{"compound": "trigonal Be3 Se5 Te1 Zn3", "space_group": "P3m1, #156", "method": "DFT (PBEsol)", "calculated density [g/cm^3]": 5.024, "average nearest-neighbor distance ⟨dNN⟩ [angstrom]": 2.313, "a [angstrom]": 3.853, "lattice parameter c [angstrom]": 19.17, "average Be-site bond length (4 nearest neighbors) [angstrom]": 2.300}
{"compound": "tetragonal Cu1 Mo1 Ru1", "space_group": "I4mm, #107", "method": "r2SCAN meta-GGA", "calculated density [g/cm^3]": 10.52, "average nearest-neighbor distance ⟨dNN⟩ [angstrom]": 2.612, "a [angstrom]": 3.137, "lattice parameter c [angstrom]": 8.354, "average Mo-site bond length (10 nearest neighbors) [angstrom]": 2.653}